Calculated properties

the reaction HF* → F* + H* on N-terminated ε-TaN(10-11) was studied in harmonic transition-state theory on rev-vdW-DF2 (remark: this method missed its lab check on barriers; no saddle, as the path falls straight to the products; a reactant or product has no intact minimum), where its log10 of the reverse rate constant in s⁻¹ at 300 °C, per site at unit coverages equals -9.6.
Within HSE, an O vacancy holding one H (charge 0; as H on metal; the missing O was bonded to 2 Ga and 2 Zn; nearest metals Zn at 1.9 Å, Zn at 2.0 Å, Ga at 2.4 Å, Ga at 2.4 Å and Zn at 3.1 Å) in amorphous gallium zinc oxide with an atomic Ga:Zn ratio of 1:1 (remark: not checked against measurements; a learned potential made the glass) is found to have an energy relative to the average of the states with one more and one fewer electron (positive means this form is never stable) of 1.51 eV.